Calculated properties

Crystal	Symmetry	Theory	Atomic volume [A^3/atom]
HfCrGe	#62	PBE	16.3